formula  symmetry  theory  shear modulus [GPa]  elastic modulus [GPa]  observed
MgHf5TiTaN10  Cm  r2SCAN meta-GGA  109  275  -
ZrAsP  C2/m  r2SCAN meta-GGA  56  140  -
monoclinic ordered MgSn0.5Si0.5N2  Pc  r2SCAN+rVV10  85  217  -
rhombohedral AcGe3  R-3m  r2SCAN meta-GGA  31  79  -
hexagonal KF  P63/mmc  r2SCAN+rVV10  18  46  KF (Fm-3m): Young's modulus = 41 GPa; KF (rock salt, Fm-3m): shear modulus = 16.7 GPa (295 K, Hill average of single-crystal constants, ultrasonic pulse)
orthorhombic Na2NbAsO6  Ima2  r2SCAN meta-GGA  72  183  -
La2Hf  I4/mmm  r2SCAN+rVV10  22  56  -
Ni16Si7PoO32  R3m  r2SCAN+U  86  227  -